Calculated properties

trivalent silicon defect bonded to three oxygen atoms near the SiO₂/Si(001) interface in model 3, 3.6 Å into the amorphous SiO₂ from interface 2, EF at the VBM of Si, vs. H₂ molecules
functional: HISS
remark: one site in one model; not checked against measurements
E_form(q = +1) with respect to the H-passivated site: 1.76 eV
E_form(q = 0) with respect to the H-passivated site: 2.04 eV
E_form(q = -1) with respect to the H-passivated site: 4.31 eV